{"formula": "indium(III) phosphide", "sg": "F-43m, no. 216", "case": "P-site Si at the 90° In-core Shockley partial, Burgers vector 1/6⟨112⟩, line along ⟨110⟩, glide plane (111), core structure: glide set, with the double-period reconstruction, one defect per 16.7 Å of line", "xc": "HSE06 on r2SCAN geometries", "remark": "not checked against measurements; includes the potential of a charged line, which depends on the cell", "charge transition level ε(+1/-1) at the dislocation core, relative to the bulk VBM [eV]": 1.09}
{"formula": "GaAs", "sg": "F-43m", "case": "Au on Ga's site at the As core of the perfect 60° dislocation, Burgers vector 1/2⟨110⟩, line along ⟨110⟩, glide plane (111), core structure: glide set, with a 5/7 ring and a single period, one defect per 16.0 Å of line", "xc": "HSE06 on r2SCAN geometries", "remark": "not checked against measurements", "charge transition level ε(-1/-2) in the bulk, relative to the VBM [eV]": 0.70}
{"formula": "germanium", "sg": "Fd-3m, no. 227", "case": "substitutional Se on the Ge site at the 90° Shockley partial dislocation, Burgers vector 1/6⟨112⟩, line along ⟨110⟩, glide plane (111), core structure: glide set, with the double-period reconstruction, one defect per 16.1 Å of line", "xc": "r2SCAN", "remark": "not checked against measurements", "charge transition level ε(+2/+1) in the bulk, relative to the VBM [eV]": 0.10}
{"formula": "aluminium antimonide", "sg": "F-43m, no. 216", "case": "Sb vacancy at the Sb-core 30° Shockley partial, Burgers vector 1/6⟨112⟩, line along ⟨110⟩, glide plane (111), core structure: glide set, with its core atoms paired along the line, one defect per 17.5 Å of line", "xc": "r2SCAN", "remark": "not checked against measurements; includes the potential of a charged line, which depends on the cell", "charge transition level ε(+1/-1) at the dislocation core, relative to the bulk VBM [eV]": 0.18}
{"formula": "elemental silicon", "sg": "Fd-3m, no. 227", "case": "Si-site Pd impurity at the Frank partial bounding an extrinsic stacking fault, Burgers vector 1/3⟨111⟩, line along ⟨110⟩, fault plane (111), core structure: 5/7 ring, with every atom fourfold, one defect per 15.4 Å of line", "xc": "r2SCAN", "remark": "not checked against measurements", "charge transition level ε(+1/0) in the bulk, relative to the VBM [eV]": 0.24, "charge transition level ε(0/-1) in the bulk, relative to the VBM [eV]": 0.66}